{"formula": "orthorhombic Hf2ZrRu3Fe3Si3", "sg": "Imm2, orthorhombic", "xc": "PBEsol", "G_VRH [GPa]": 108.5, "Young's modulus (Voigt–Reuss–Hill average) [GPa]": 281.9, "maximum zone-centre vibrational frequency of the computational cell [1/cm]": 334.1, "ΔH_mix relative to ZrRuFeSi (F-43m) and HfRuFeSi (F-43m) [meV per atom]": -0.219, "Poisson's ratio (Voigt–Reuss–Hill average)": 0.299, "speed of sound (longitudinal, polycrystalline) [km/s]": 6.072}
{"formula": "orthorhombic BaLuCuSe3", "sg": "Cmcm, orthorhombic", "xc": "SG4", "G_VRH [GPa]": 29.77, "Young's modulus (Voigt–Reuss–Hill average) [GPa]": 75.33, "Poisson's ratio (Voigt–Reuss–Hill average)": 0.265, "speed of sound (longitudinal, polycrystalline) [km/s]": 3.635, "transverse sound velocity v_t of the polycrystalline aggregate [km/s]": 2.055}
{"formula": "SrPdCl6", "sg": "R-3", "xc": "PBEsol", "G_VRH [GPa]": 8.97, "Young's modulus (Voigt–Reuss–Hill average) [GPa]": 24.14, "c11 [GPa]": 38.04, "c12 [GPa]": 17.16, "c13 [GPa]": 20.00}
{"formula": "monoclinic Cd2Hg2Se3S", "sg": "C2, monoclinic", "xc": "Stillinger-Weber (force field)", "G_VRH [GPa]": 26.17, "Young's modulus (Voigt–Reuss–Hill average) [GPa]": 67.83, "maximum zone-centre vibrational frequency of the computational cell [1/cm]": 341.9, "ΔH_mix relative to CdHgSe2 (I-42d) and CdHgS2 (I-42d) [meV per atom]": 2.287, "Poisson's ratio (Voigt–Reuss–Hill average)": 0.296, "speed of sound (longitudinal, polycrystalline) [km/s]": 3.631}
{"formula": "hexagonal Fe3GaZn2", "sg": "P6/mmm, hexagonal", "xc": "MACE-MPA-0 (machine-learned potential)", "remark": "not the ground state", "G_VRH [GPa]": 50.19, "Young's modulus (Voigt–Reuss–Hill average) [GPa]": 131.2, "c11 [GPa]": 194.8, "c12 [GPa]": 102.4, "c13 [GPa]": 55.53, "c33 [GPa]": 204.2}
{"formula": "tetragonal CoPd3Ni4", "sg": "P4/mmm, tetragonal", "xc": "EAM (force field)", "G_VRH [GPa]": 50.96, "Young's modulus (Voigt–Reuss–Hill average) [GPa]": 137.7, "c11 [GPa]": 234.9, "c12 [GPa]": 90.74, "c13 [GPa]": 137.7, "c33 [GPa]": 179.5}
{"formula": "rhombohedral K2ScInCl6", "sg": "R-3, rhombohedral", "xc": "PBEsol", "G_VRH [GPa]": 5.63, "Young's modulus (Voigt–Reuss–Hill average) [GPa]": 15.32, "c11 [GPa]": 32.67, "c12 [GPa]": 19.30, "c13 [GPa]": 12.94, "c33 [GPa]": 19.63}
{"formula": "rhombohedral Hg5S3SeTe", "sg": "R3m, rhombohedral", "xc": "PBEsol", "G_VRH [GPa]": 14.08, "Young's modulus (Voigt–Reuss–Hill average) [GPa]": 38.79, "c11 [GPa]": 72.57, "c12 [GPa]": 45.89, "c13 [GPa]": 38.24, "c33 [GPa]": 85.36}
{"formula": "tetragonal Ti4Ir", "sg": "I4/m, tetragonal", "xc": "MACE-MPA-0 (machine-learned potential)", "G_VRH [GPa]": 52.70, "Young's modulus (Voigt–Reuss–Hill average) [GPa]": 142.5, "c11 [GPa]": 222.7, "c12 [GPa]": 126.0, "c13 [GPa]": 128.9, "c33 [GPa]": 233.9}
{"formula": "tetragonal RhPdNi2Ge2", "sg": "P4mm, tetragonal", "xc": "MACE-MPA-0 (machine-learned potential)", "G_VRH [GPa]": 45.93, "Young's modulus (Voigt–Reuss–Hill average) [GPa]": 126.1, "c11 [GPa]": 193.4, "c12 [GPa]": 160.2, "c13 [GPa]": 127.3, "c33 [GPa]": 275.8}
{"formula": "trigonal Pd9Mg2Cd", "sg": "P-3m1, trigonal", "xc": "SevenNet-0 (machine-learned potential)", "G_VRH [GPa]": 25.71, "Young's modulus (Voigt–Reuss–Hill average) [GPa]": 72.27, "c11 [GPa]": 173.4, "c12 [GPa]": 109.9, "c13 [GPa]": 99.70, "c33 [GPa]": 181.9}
{"formula": "In5AsSb4", "sg": "Cm", "xc": "PET-MAD-S 1.6+D3(BJ) (machine-learned potential)", "G_VRH [GPa]": 21.25, "Young's modulus (Voigt–Reuss–Hill average) [GPa]": 55.43, "Poisson's ratio (Voigt–Reuss–Hill average)": 0.304, "empirically predicted hardness H_V [GPa]": 3.209, "speed of sound (longitudinal, polycrystalline) [km/s]": 3.634, "transverse sound velocity v_t of the polycrystalline aggregate [km/s]": 1.928}
{"formula": "orthorhombic SrLaFe", "sg": "Cmcm, orthorhombic", "xc": "MACE-MPA-0 (machine-learned potential)", "G_VRH [GPa]": 7.52, "Young's modulus (Voigt–Reuss–Hill average) [GPa]": 20.18, "Poisson's ratio (Voigt–Reuss–Hill average)": 0.343, "speed of sound (longitudinal, polycrystalline) [km/s]": 2.617, "transverse sound velocity v_t of the polycrystalline aggregate [km/s]": 1.280, "Debye temperature derived from elastic moduli [K]": 132.0}
{"formula": "HfNi2Si2", "sg": "Fmmm", "xc": "PET-OMAD-S (machine-learned potential)", "G_VRH [GPa]": 68.73, "Young's modulus (Voigt–Reuss–Hill average) [GPa]": 182.4, "maximum zone-centre vibrational frequency of the computational cell [1/cm]": 523.2, "Poisson's ratio (Voigt–Reuss–Hill average)": 0.327, "speed of sound (longitudinal, polycrystalline) [km/s]": 5.504, "transverse sound velocity v_t of the polycrystalline aggregate [km/s]": 2.792}
{"formula": "cubic Ti6IrSb", "sg": "Pm-3, cubic", "xc": "HISS", "G_VRH [GPa]": 59.63, "Young's modulus (Voigt–Reuss–Hill average) [GPa]": 159.8, "maximum zone-centre vibrational frequency of the computational cell [1/cm]": 370.2, "ΔH_mix relative to Ti3Ir (Pm-3n) and Ti3Sb (Pm-3n) [meV per atom]": -48.09, "Poisson's ratio (Voigt–Reuss–Hill average)": 0.340, "speed of sound (longitudinal, polycrystalline) [km/s]": 5.679}
{"formula": "trigonal SrCaAu2P2", "sg": "P-3m1, trigonal", "xc": "PET-OMAD-S (machine-learned potential)", "G_VRH [GPa]": 39.92, "Young's modulus (Voigt–Reuss–Hill average) [GPa]": 100.7, "c11 [GPa]": 162.7, "c12 [GPa]": 61.79, "c13 [GPa]": 37.68, "c33 [GPa]": 81.43}
{"formula": "orthorhombic Ti3S", "sg": "Cmcm, orthorhombic", "xc": "MACE-MPA-0 (machine-learned potential)", "G_VRH [GPa]": 57.64, "Young's modulus (Voigt–Reuss–Hill average) [GPa]": 152.0, "Poisson's ratio (Voigt–Reuss–Hill average)": 0.319, "speed of sound (longitudinal, polycrystalline) [km/s]": 6.731, "transverse sound velocity v_t of the polycrystalline aggregate [km/s]": 3.473, "Debye temperature derived from elastic moduli [K]": 466.7}
{"formula": "cubic ZrAl7", "sg": "Fm-3m, cubic", "xc": "PET-MAD-S 1.6 (machine-learned potential)", "G_VRH [GPa]": 47.23, "Young's modulus (Voigt–Reuss–Hill average) [GPa]": 119.1, "c11 [GPa]": 126.2, "c12 [GPa]": 61.48, "c44 [GPa]": 60.87, "Poisson's ratio (Voigt–Reuss–Hill average)": 0.261}
{"formula": "tetragonal CaAl2Te4", "sg": "I422, tetragonal", "xc": "PET-OMAD-S (machine-learned potential)", "G_VRH [GPa]": 15.75, "Young's modulus (Voigt–Reuss–Hill average) [GPa]": 39.95, "c11 [GPa]": 36.51, "c12 [GPa]": 25.01, "c13 [GPa]": 15.51, "c33 [GPa]": 80.95}
{"formula": "trigonal In2GaAl3Sb6", "sg": "P31m, trigonal", "xc": "SevenNet-l3i5 (machine-learned potential)", "G_VRH [GPa]": 16.14, "Young's modulus (Voigt–Reuss–Hill average) [GPa]": 42.87, "c11 [GPa]": 66.39, "c12 [GPa]": 33.19, "c13 [GPa]": 26.81, "c33 [GPa]": 68.20}
{"formula": "AlNbO4", "sg": "P2/c", "xc": "PBEsol", "G_VRH [GPa]": 91.95, "Young's modulus (Voigt–Reuss–Hill average) [GPa]": 240.9, "Poisson's ratio (Voigt–Reuss–Hill average)": 0.310, "speed of sound (longitudinal, polycrystalline) [km/s]": 8.102, "transverse sound velocity v_t of the polycrystalline aggregate [km/s]": 4.253}
{"formula": "monoclinic CaYCuS3", "sg": "C2/m, monoclinic", "xc": "SevenNet-l3i5 (machine-learned potential)", "G_VRH [GPa]": 31.28, "Young's modulus (Voigt–Reuss–Hill average) [GPa]": 79.54, "Poisson's ratio (Voigt–Reuss–Hill average)": 0.271, "speed of sound (longitudinal, polycrystalline) [km/s]": 5.142, "transverse sound velocity v_t of the polycrystalline aggregate [km/s]": 2.880, "Debye temperature derived from elastic moduli [K]": 344.9}
{"formula": "trigonal In5GaSb6", "sg": "P31m, trigonal", "xc": "PET-MAD-S 1.6 (machine-learned potential)", "G_VRH [GPa]": 21.68, "Young's modulus (Voigt–Reuss–Hill average) [GPa]": 55.81, "c11 [GPa]": 75.25, "c12 [GPa]": 31.27, "c13 [GPa]": 22.90, "c33 [GPa]": 88.19}
{"formula": "rhombohedral CdIn4Sb4S", "sg": "R3m, rhombohedral", "xc": "PET-OMAD-S (machine-learned potential)", "G_VRH [GPa]": 18.92, "Young's modulus (Voigt–Reuss–Hill average) [GPa]": 49.27, "c11 [GPa]": 69.80, "c12 [GPa]": 26.37, "c13 [GPa]": 25.40, "c33 [GPa]": 79.59}